{"compound": "Mn3AlC", "space_group": "Pm-3m", "system": "no spin", "method": "rSCAN", "density of states within about 0.4 eV of the Fermi energy [states/eV per atom]": 1.448}
{"compound": "HfZr2Ti3N6", "space_group": "Cm", "system": "+1.5% biaxial strain in the (001) plane", "method": "DFT-r2SCAN", "density of states within about 0.4 eV of the Fermi energy [states/eV per atom]": 0.382, "E_strain [meV per atom]": 8.316, "average in-plane stress (tensile positive) [GPa]": 8.258}
{"compound": "HfTiSbP", "space_group": "P-3m1", "system": "P3m1 order with 10% unlike pairs", "method": "DFT-r2SCAN", "density of states within about 0.4 eV of the Fermi energy [states/eV per atom]": 0.340, "total energy with respect to the P63mc-ordered phase [meV per atom]": 6.121}
{"compound": "CrFeGa2", "space_group": "P4/mmm", "system": "+2.4% uniaxial strain along [110], other dimensions held", "method": "DFT-PBE", "density of states within about 0.4 eV of the Fermi energy [states/eV per atom]": 0.741, "largest local magnetic moment (spin contribution) [μ_B]": 2.806, "E_strain [meV per atom]": 4.860, "longitudinal stress in uniaxial tension (+) or compression (−) [GPa]": 4.973}
{"compound": "GeSi6C7", "space_group": "R3m", "system": "at 3 GPa", "method": "rev-vdW-DF2", "density of states within about 0.4 eV of the Fermi energy [states/eV per atom]": 0.207}
{"compound": "InVSe4", "space_group": "Pmn21", "system": "-1.6% biaxial strain in the (001) plane", "method": "PBE+D3(BJ)", "remark": "doubtful: the average over energy may be far from the value at the Fermi level itself, and can even change the other way", "density of states within about 0.4 eV of the Fermi energy [states/eV per atom]": 0.540}
{"compound": "LaB12Pb", "space_group": "P4/mmm", "method": "DFT (LDA)", "density of states within about 0.4 eV of the Fermi energy [states/eV per atom]": 0.095}
{"compound": "Ti2VCN2", "space_group": "C2/m", "system": "Immm order", "method": "DFT-PBE", "density of states within about 0.4 eV of the Fermi energy [states/eV per atom]": 0.474}
{"compound": "VMoN2", "space_group": "P63/mmc", "system": "P-3m1 order with 25% unlike pairs", "method": "DFT-PBEsol", "density of states within about 0.4 eV of the Fermi energy [states/eV per atom]": 0.425, "ΔE relative to the P3m1 ordered structure (12% unlike pairs) [meV per atom]": 7.579}
{"compound": "Sr3CdIrO6", "space_group": "R-3c", "system": "+1.6% biaxial strain in the (0001) plane", "method": "DFT-r2SCAN", "remark": "doubtful", "density of states within about 0.4 eV of the Fermi energy [states/eV per atom]": 0.294, "near-EF spin polarization [%]": -72.94}
{"compound": "NbTi5O12", "space_group": "C2/m", "system": "-1.6% biaxial strain in the (001) plane", "method": "GFN1-xTB (tight binding)", "remark": "doubtful: the average over energy may be far from the value at the Fermi level itself, and can even change the other way", "density of states within about 0.4 eV of the Fermi energy [states/eV per atom]": 0.301}
{"compound": "Nb3VC3Si", "space_group": "P3m1", "system": "-3% uniaxial strain along [1-100]", "method": "r2SCAN+rVV10", "density of states within about 0.4 eV of the Fermi energy [states/eV per atom]": 0.479}
{"compound": "TaSiC2", "space_group": "P3m1", "method": "DFT-PBEsol", "density of states within about 0.4 eV of the Fermi energy [states/eV per atom]": 0.240}
{"compound": "TiTaMoAl9", "space_group": "Fmm2", "method": "revTPSS", "density of states within about 0.4 eV of the Fermi energy [states/eV per atom]": 0.243}
{"compound": "AuCuSn2", "space_group": "P3m1", "system": "-3.6% biaxial strain in the (0001) plane", "method": "DFT-PBE", "density of states within about 0.4 eV of the Fermi energy [states/eV per atom]": 0.353, "average in-plane stress (tensile positive) [GPa]": -5.347}
{"compound": "Ta5B6", "space_group": "Cmmm", "method": "DFT-PBE", "density of states within about 0.4 eV of the Fermi energy [states/eV per atom]": 0.253}